First-principles data

With transition-state theory on ωB97M-V//r2SCAN+rVV10, we obtain for the reaction Si-H* + Hf(MeCp)2Me(OMe) → Si-Hf(MeCp)2(OMe)* + CH4 (Hf(MeCp)2Me(OMe) = methoxo(methyl)bis(methylcyclopentadienyl)hafnium) on Si(100)-(2×1) with H-Si-Si-H surface dimers (one H per dimer atom) (in-plane cell area 1.18 nm², pressure of the gas 10 Pa) (remark: r2SCAN+rVV10 missed its lab check on sticking probabilities; with estimated vibrations) an activation energy for reaction out of the adsorbed state from the Arrhenius equation at 250 °C of 1.66 eV, a decadic logarithm of the rate coefficient in s⁻¹ for reaction out of the adsorbed state at 250 °C of -2.7, a log10(k_−1/s⁻¹) for the reverse step at 250 °C of -2.6 and a lg of the reactive collision probability at the surface at 250 °C of -14.2.

With HSE06 ΔSCF on r2SCAN geometries, we obtain for Sb incorporated on the Si sublattice in beta-trisilicon tetranitride [P63/m] (charge -1, atom: N with 2 Si at 1.62 Å, 1.8 Å from the defect) (remark: such values missed their lab check) a nitrogen 1s core-electron binding energy minus its value at the same site in the defect-free lattice of -3.09 eV and a N 1s core-level binding energy shift relative to the average over N sites in the perfect crystal of -3.40 eV.

Calculations on Zn_Ga at the (10-10) IDB* inversion domain boundary in GaN (gallium mononitride) [P63mc] (net charge -1 e) with r²SCAN (remark: not checked against measurements) yield a segregation energy at the site closest to the fault plane (negative = bound) of -0.061 eV.

With HSE06, we obtain for interstitial H near the Si0.75Ge0.25/Si(001) interface, with the Si0.75Ge0.25 pseudomorphic (interface 1, 6.8 Å deep in Si, 2 bonded Si neighbours when charged +1, 1 when charged -1) (remark: one site in one model) a total spin moment in charge state -1 of 0.00 Bohr magnetons, a d(H–Si), shortest bond of the H atom, q = -1 of 1.713 Å and a net atomic charge on the H atom from IAO population analysis, charge state -1 of -0.24 e.

With r²SCAN, we obtain for AuAl2 [Fm-3m] (fluorite-type structure, in tension along [111], other stresses relaxed) (remark: this method missed its lab check) an ideal tensile strength σ_ideal at the first Cauchy stress maximum of 17.8 GPa and a theoretical strength as a fraction of the modulus of elasticity E of 0.125.

With LDA, we obtain for a perovskite-type SrTiO3/CaHfO3 superlattice with (111) interfaces (2 and 2 cation planes in turn, stress-free, space group R3, pseudocubic axes a ≤ b ≤ c) (remark: not checked against measurements; omits the quantum motion that keeps real SrTiO3 non-polar) an avg. Ti polar shift ∥ a of 0.091 Å, an average polar displacement of Ti along b of 0.091 Å and a site-averaged Ti polar displacement δc of 0.091 Å.

With r²SCAN, we obtain for an In atom (bonded to 6 O; 3.98 Å from the defect) at an O vacancy (charge 0; the missing O was bonded to 2 In and 2 Zn; nearest metals Zn at 2.1 Å, In at 2.3 Å, Zn at 2.3 Å, In at 2.5 Å and Zn at 2.9 Å) in In-Ga-Zn oxide (amorphous, 5:1:6 metal atomic ratio) (remark: such values missed their lab check, which had only other elements; a learned potential made the glass; it may ionize in a larger cell; the sign means little, as η is near 1) a quadrupole coupling constant C_Q of ¹¹⁵In of -131 MHz and an EFG asymmetry parameter η of 0.94.

With r2SCAN+rVV10, we obtain for the reaction ZnCl2(PMe3)* + PMe3(g) → ZnCl2(PMe3)2* at a top Zn atom (originally bonded to 3 O) on adsorbate-free wurtzite ZnO(10-10) (1.34 nm² surface cell) (remark: not checked against measurements; a state may be metastable) an energy change on ligand uptake of -1.28 eV.

With harmonic transition-state theory on rev-vdW-DF2, we obtain for the reaction CH3C(O)O* + O* → CH2C(O)O* + OH* on Ni(111) (remark: this method missed its lab check on barriers; the barrier may be too low, as DFT didn't follow the whole path) a log10 of the forward rate constant in s⁻¹ at 200 °C, per site at unit coverages of -3.2, a log10 of the forward rate constant in s⁻¹ at 300 °C, per site at unit coverages of -0.6, a log10 of the forward rate constant in s⁻¹ at 400 °C, per site at unit coverages of 1.3 and a log10 of the reverse rate constant in s⁻¹ at 300 °C, per site at unit coverages of 7.0.

With transition-state theory on optB88-vdW//r2SCAN+rVV10, we obtain for bis(ethylcyclopentadienyl)ruthenium adsorbed on a full inhibitor layer of aniline (bound by aniline + OH* → C6H6N* + H2O; 4.2 per nm²) on Cu2O(100) with 5.6 bridging OH per nm² (a model of copper's native oxide) (1.43 nm² cell, gas at 10 Pa) (remark: not checked against measurements; with estimated vibrations) a log10 of the equilibrium fractional coverage of the molecular (non-dissociated) precursor state at 250 °C, ignoring its reactions of -6.4.

With ωB97M-V//ωB97X-D3(BJ), we obtain for the gas-phase dissociation Si(vinyl)F2⁻ → Si(vinyl)F + F⁻ (remark: not checked against measurements) a ΔE_diss(0 K) of 3.42 eV.

With a collision-limit estimate on r2SCAN-D4//PBE0-D3(BJ) with Lindemann falloff, we obtain for the gas-phase reaction AlFI2 → AlI2 + F (remark: not checked against measurements) a lg(k_upper / s⁻¹) at 300 °C, 100 Pa of N2 of -41.0.

Calculations on the aqueous cleavage of the Si-O bond of SiF2-O in the ring SiF2O(SiH2O) (a cluster model of strained SiO2) by F⁻ (3 added explicit waters, c(etchant) = 1 mol/L, along the associative path) with r2SCAN-D4/SMD//B3LYP-D4 (remark: this method missed its lab check) yield a ΔG(separated reactants → reactant complex) at 25 °C of 36.4 kJ mol⁻¹, a relative Gibbs energy of the intermediate adduct (25 °C, separated reactants taken as zero) of -74.2 kJ mol⁻¹, a ΔG_TS2 relative to the free reactants (Si-O breaking, T = 25 °C) of -61.4 kJ mol⁻¹ and a free energy of the product complex with respect to the isolated reactants at 25 °C of -141.8 kJ mol⁻¹.

Calculations on a B–B defect pair (B_C–B_C) in 4H-carborundum (4H polytype, charge -1, spin 1/2, on the quasi-cubic site of C and the quasi-cubic site of C, about Cs symmetry, nucleus: Si with 3 C at 1.88 to 1.91 Å and 1 B at 1.96 Å, 1.96 Å from the atom with the most spin, mean of 2 alike) with HSE06 (remark: the isotropic part lacks core polarization) yield a ²⁹Si isotropic hf coupling (Axx + Ayy + Azz)/3 of -56.7 MHz and a ²⁹Si anisotropic hyperfine parameter b (with A∥ = a + 2b) of -12.1 MHz.

With LDA, we obtain for zinc and titanium co-doped Al0.67Sc0.33N, rocksalt phase, at 4.17% and 4.17% of the cation sites, respectively (fully relaxed Al28Sc16Ti2Zn2N48 supercell, one special quasi-random structure) (remark: the same calculation in r2SCAN+rVV10 missed its lab check) a ΔE relative to wurtzite of -2.8 meV per formula unit.

With rev-vdW-DF2, we obtain for Pt in place of one Ti atom in the top plane of the Ti(0001) surface (remark: magnetic, but relaxed without spin) a perpendicular height of platinum measured from the outermost atoms of the clean surface of -0.11 Å, an off-centre displacement of the platinum atom of 0.31 Å, a shortest Pt–Ti distance of 2.62 Å, a net charge on platinum (Bader partitioning) of -2.00 e and a maximum host-atom displacement Δr_max of 0.19 Å.

With PBE0-D3(BJ) on r2SCAN+rVV10 geometries, we obtain for the reaction Si-F + H2O → Si-OH + HF of one molecule with one Si-F bond in fluorine-doped silicate glass (SiOF) with 7 at% F (Si36F8O68 supercell) (one bond (1.58 Å) selected as representative, nearest neighbors of the attacked Si: F 1.58 Å, O 1.60 Å, O 1.60 Å, O 1.63 Å, leaving F bonded to 1 Si) (remark: not checked against measurements; the glass is a bond-switching model) an E(pre-reaction complex) − E(empty glass) − E(free molecule) of -0.42 eV.

With B2GP-PLYP-D3(BJ)//ωB97X-D3(BJ), we obtain for the gas-phase dissociative electron attachment e⁻ + GaH2(OiPr) → GaH2⁻ + OiPr (remark: not checked against measurements) a 0 K thermochemical threshold energy of 3.11 eV.

With HSE06, we obtain for C on O's site in rutile SnO2 [P42/mnm] (charge -1, spin 1/2, about C2v symmetry, nucleus: O with 3 Sn at 2.04 to 2.11 Å, 3.0 Å from the atom with the most spin, mean of 4 alike) an oxygen-17 hyperfine interaction tensor eigenvalue closest to zero of 0.15 MHz, a principal component of A(¹⁷O) with the second-largest magnitude of -0.21 MHz, an oxygen-17 hyperfine interaction tensor eigenvalue farthest from zero of -4.46 MHz and an A_iso^core(¹⁷O) of 0.79 MHz.

With GGA-PBEsol, we obtain for a periodically ordered alloy containing 1 S_P per 8 P lattice sites in InP (indium monophosphide) [F-43m] (neutral In8P7S supercell, space group F-43m, (111)[11-2] shear, all other stress components relaxed) a true shear stress at a shear strain of 1.4% of 0.26 GPa, a true shear stress at a shear strain of 3.5% of 0.61 GPa, a true shear stress at a shear strain of 7% of 1.08 GPa, a true shear stress at a shear strain of 10.5% of 1.44 GPa, a true shear stress at a shear strain of 14% of 1.69 GPa and a true shear stress at a shear strain of 17.5% of 1.87 GPa.

With rev-vdW-DF2, we obtain for the elementary step CH2CCH* → CH2* + CHC* on Si-terminated RhSi(011) in the MnP structure (b < a < c setting) a carbon–carbon distance in the transition structure (bond being broken) of 2.01 Å, a magnitude of the imaginary vibrational wavenumber at the saddle point, slab kept rigid of 381 1/cm, a net charge on the adsorbate at the saddle point (Bader partitioning) of -1.48 e and a ΔZPE‡ (forward) of -0.10 eV.

Calculations on a free-standing (111) slab of monoclinic (P21/c) Hf0.5Zr0.5O2 with 5 cation layers (Hf and Zr on alternating planes, each surface covered with 5 H2O per 49 Å² cell) with PBEsol on r2SCAN+rVV10 geometries (remark: not checked against measurements) yield an energy measured from the monoclinic (P21/c) bulk and a reservoir of free H2O at 0 K of -163.0 meV per cation.

With LDA, we obtain for ZrO2 with the monoclinic P21/c crystal structure (epitaxially strained to the (001) plane of the polar phase at -2% biaxial strain, in its own lowest-energy orientation) (remark: not checked against measurements) a mean strain-clamped static permittivity, electronic plus ionic of 18.6, a static κ normal to the film at fixed strain, long axis out-of-plane, 2-fold axis in-plane of 15.6, an orientationally averaged ε∞ of 5.34, a smallest principal component of the clamped static dielectric tensor of 15.5, an intermediate principal static dielectric constant at constant strain of 19.4 and a largest principal static εr at constant strain of 20.8.

With CCSD(T)//ωB97X-D3(BJ), we obtain for the gas-phase dissociation InMe2(SH) → InMe(SH) + CH3 (remark: not checked against measurements) a BDE(0 K) of 2.69 eV.